We ran SevenNet-l3i5 (machine-learned potential) on β-TaNO (P21/c) (+2% uniaxial strain along [100]) and found that its strain energy is 3.405 meV per atom and its stress along the uniaxial loading direction (positive for tension) is 4.995 GPa.